Computed values

r2SCAN+rVV10 gives Mo grown pseudomorphically on clean θ-TaN(0001) with Ta termination (1 ML) (remark: the slab's magnetism may be an artefact) an electronic work function (EWF) of 4.53 eV, a minimum first-layer–substrate Ta distance of 2.60 Å, an average Bader charge of the first-layer atoms of -0.26 e, an abs(ms) per atom in the topmost layer, Hirshfeld partitioning of 0.00 μ_B and an εd − EF (top layer) of 0.15 eV.
r2SCAN+rVV10 predicts that a full inhibitor layer of HCOOH (bound by HCOOH → CHO2* + ½ H2) on bare Ru(0001) (1.57 nm² cell, 7.6 molecules per nm²) has a vacuum level relative to the Fermi level, E_vac − EF of 3.60 eV.
PBEsol on rescaled r2SCAN geometries predicts that an unsupported (110) film with a thickness of 0.75 nm, made of CoSi2 in Fm-3m (4 atomic layers thick, top surface covered by an ordered oxygen overlayer at 5 atoms nm⁻²) (remark: this method missed its lab check on elements' work functions) has a WF (avg. of top and bottom faces) of 5.23 eV.
r2SCAN+rVV10 predicts that palladium adatom on freestanding polycrystalline-type graphene with a 21.8° tilt grain boundary of pentagon-heptagon (5-7) dislocations (as-landed position, N_sheet = 96 with PBC) has a work function of the atom-bearing side of 4.13 eV.
r²SCAN predicts that a free-standing 0.92 nm diameter [110] nanowire of TaP in I41md (20 atoms per repeat, as Ta10P10) (remark: this method missed its lab check on elements' work functions) has a workfunction ϕ of 4.27 eV.
r2SCAN on rescaled PBEsol geometries gives an unsupported (110) film with a thickness of 3.99 nm, made of CoAl in Pm-3m (20 monolayers) (remark: this method missed its lab check on elements' work functions) a workfunction ϕ of 4.93 eV.
r²SCAN gives an unsupported (0001) film with a thickness of 1.75 nm, made of MoP in P-6m2 (11 atomic layers thick, Mo-terminated top and bottom, top side covered with 5.5 ordered O adatoms per nm²) (remark: this method missed its lab check on elements' work functions) a WF (avg. of top and bottom faces) of 4.49 eV.
r²SCAN gives a free-standing 0.42 nm thick (110) film of IrAl in Pm-3m (2 atomic layers) (remark: this method missed its lab check on elements' work functions) a workfunction ϕ of 5.06 eV.